Computed values

| Compound | Space group | System | Functional | Remark | Result |
|---|---|---|---|---|---|
| ZnO in the P63mc structure containing 8.8×10²⁰ titanium impurities per cubic centimeter on 2.08% of the zinc lattice positions | - | periodically repeated neutral dopants, lattice constants fixed at the undoped r2SCAN values, no SOC | LAK on r2SCAN geometries | not checked against measurements | Fermi level relative to the conduction band minimum of the undoped host at the same electron concentration with a jellium background 1.442 eV |
| gaseous Me2SO2 | - | name: dimethyl sulfone | ωB97X-D3(BJ) | - | C-H bond distance 1.089 Å; S-C bond distance 1.772 Å; S-O bond distance 1.438 Å |
| carbon dangling bond with three silicon back bonds near the interface between SiO2 and the polar surfaces of 4H-SiC | - | 0.8 Å into the 4H-SiC from interface 2, the C face, (000-1), of 4H-SiC against SiO2, total charge -1, reaction: C-H + H in a bond of the channel → bare C + H2 | HISS | one path at one site in one model; the same calculation in HSE06 missed its lab check | forward energy barrier 1.22 eV; reverse reaction barrier 1.08 eV; reaction energy ΔEr (EFS − EIS) 0.14 eV |
| gas-phase dissociative ionization e⁻ + Mo(dmae) → Mo + dmae⁺ (rearranged) + 2 e⁻ | - | dmae: 2-dimethylaminoethoxo | CCSD(T)//ωB97X-D3(BJ) | not checked against measurements | thermodynamic threshold energy at 0 K 8.20 eV |
| niobium arsenide | I41md, no. 109 | unsupported (112) film with a thickness of 0.45 nm, made, thickness: 4 atomic layers, surfaces: nonequivalent, top termination: Nb | PBEsol + non-self-consistent spin-orbit coupling on rescaled r2SCAN geometries | - | electronic DOS per atom at the Fermi energy (smearing applied, Fermi energy in the bandgap) 0.0934 states/(eV atom) |
| Si dangling bond with two Si and one O back bonds near the Si(001)/Al2O3 interface | - | 0.6 Å into the Si from interface 1, the upper (001) face of Si against Al2O3, total charge +1, reaction: Si-H + H in a bond of the channel → bare Si + H2 | HSE06 | one path at one site in one model; an end point may not be fully relaxed; this method missed its lab check | EIS − [E(DB⁰) + E(H2, gas) + E(h⁺ at Si VBM)] -0.59 eV |
| the gas-phase dissociative ionization e⁻ + Mg(OH) → Mg⁺ + OH + 2 e⁻ | - | - | r2SCAN-D4//ωB97X-D3(BJ) | not checked against measurements | thermodynamic threshold energy at 0 K 10.62 eV |
| Pca2₁ ZrO2 with 3.12% Ca on cation sites, compensated by vacancies on 1.56% of O sites | - | (111)-oriented film, ε = -3% (biaxial), one Zr31CaO63 special quasirandom structure, monodomain, x1 along the long cell axis, x3 along P referenced to fluorite | r2SCAN+rVV10 | - | e33^clamped-ion 0.61 C/m²; e33^int -3.47 C/m²; elastic stiffness coefficient C33, clamped-ion contribution 447 GPa |
| wurtzite aluminum nitride | - | interstitial H atom neighboring a Mg dopant on an Al site (H_i–Mg_Al), lowest-energy configuration for each charge state | HSE06 | not checked against measurements | P_min (q = 0), lowest principal value of the elastic dipole tensor Pij (P > 0 for expansion) 6.7 eV; middle principal value of the elastic dipole tensor Pij at q = 0 (positive = expands the crystal) 9.2 eV; maximum eigenvalue of the elastic dipole tensor Pij for q = 0 (positive = expansive) 10.7 eV |
| the gas-phase dissociative electron attachment e⁻ + CF3CHF → C2HF3⁻ + F | - | parent molecule: 1,2,2,2-tetrafluoroethyl radical | r2SCAN-D4//ωB97X-D3(BJ) | not checked against measurements | thermodynamic threshold energy at 0 K 3.56 eV |
| H-covered AlN(0001)-2×2 with N adatoms | - | neutral In atom on Al's site, simulation cell of area 1.00 nm² | HSE06-D3(BJ)//r2SCAN+rVV10 | r2SCAN+rVV10 missed its lab check | segregation energy from the fifth atomic layer to the top atomic layer (a covered site) (negative if favourable) -0.64 eV; segregation energy from the fifth atomic layer to the top atomic layer (a site that bears an adatom) (negative if favourable) -1.01 eV; segregation energy from the fifth atomic layer to the third atomic layer (negative if favourable) -1.03 eV |
| gas-phase reaction between RhCl(CO)2 and CH3 yielding Rh(CO)2 and CH3Cl by abstraction | - | - | ωB97X-D3(BJ) | - | entropy of activation at 298 K and 1 bar (doublet pathway, from separated reactants) -138.5 J/(mol K); ZPE contribution to ΔH‡ relative to the separated reactants on the doublet surface 11.8 kJ/mol |